First-principles data

According to GGA-PBEsol, the band of the antisymmetric Ru-C stretch of C bonded to O and Ru (one mode per cell) at the reacting site after the step O-H* + RuCpEt(CO)2 → O-Ru(C5H5)(CO)2* + C2H6 on OH-terminated α-cristobalite SiO2(101) with 4.9 single Si-OH groups per nm² (lateral cell size 1.6 nm²) (remark: not checked against measurements; the product may have lower forms) has a per-cell infrared absorption intensity for light polarized normal to the surface of 0.4 km/mol. At the r2SCAN+rVV10 level, the band of the Si-N stretch of NH2 bonded to Si (3 modes per cell) at the reacting site before the step N-H* + Ru(EtCp)(dmpd) → N-Ru(EtCp)* + Hdmpd (dmpd = 2,4-dimethylpentadienyl) on (0001) face of beta-Si3N4 carrying 6.0 NH2 sites and 6.0 NH sites per nm² (lateral cell size 1.5 nm²) (remark: not checked against measurements) shows a per-cell infrared absorption intensity for light polarized normal to the surface of 69 km/mol. According to rev-vdW-DF2, the band of the antisymmetric C-H stretch of CH3 bonded to O (mixed with the symmetric C-H stretch of CH3 bonded to C; 2 modes per cell) at the reacting site after the step Si-H* + Hf(MeCp)2Me(OMe) → Si-Hf(MeCp)2(OMe)* + CH4 on Si(100)-(2×1), with one H on each dimer atom (1.2 nm² cell) (remark: not checked against measurements; the product may have lower forms) has a per-cell infrared absorption intensity for light polarized normal to the surface of 12 km/mol.